First-principles data

crystal & symmetry & case & functional & remark & result \\
\hline
ordered PdIn$_{0.5}$Al$_{0.5}$ & P4/mmm, #123 & - & DFT-LDA & - & enthalpy of formation -0.74 eV per atom \\
Hf2SiGeO8 & C222 & - & SCAN+rVV10 & - & m$_{e}$* 0.59 m_e \\
Sr2CuO2F2 & I4/mmm & - & HSE06 hybrid DFT & - & DOS within ~0.2 eV of E$_{F}$ 0.083 states/eV per atom \\
FeRhCoSi & F$\bar{4}$3m, #216 & [001] axis strained by +2%, remaining dimensions unchanged & r2SCAN meta-GGA & - & frequency of the lowest Γ-point optical mode (negative values denote imaginary frequencies) 195.2 1/cm \\
HfPt$_{2}$S$_{6}$ & C2/m, #12 & - & r2SCAN meta-GGA & doubtful: it includes the strain energy of another functional's geometry & enthalpy of formation -0.88 eV per atom \\
ordered MgS$_{0.2}$Se$_{0.8}$ & R3m, #160 & - & LAK & - & reciprocal of the direction-averaged inverse hole effective mass 0.769 m_e \\
Ti$_{3}$Au & Cmcm, #63 & - & PBEsol+DMFT & - & max. long-lived d moment (PM state) 0.194 μ_B; largest instantaneous d-shell moment m$_{inst}$ 1.692 μ_B; mass enhancement m*/m 1.213 \\
Cd$_{5}$Sn$_{3}$Se$_{8}$ & R$\bar{3}$m, #166 & - & DFT (PBEsol) & - & DOS within ~0.4 eV of E$_{F}$ 0.152 states/eV per atom; Voigt–Reuss–Hill shear modulus 26.10 GPa; aggregate Young's modulus Y (VRH) 69.06 GPa; stiffness matrix element C11 99.67 GPa; stiffness matrix element C12 46.73 GPa; stiffness matrix element C13 50.53 GPa \\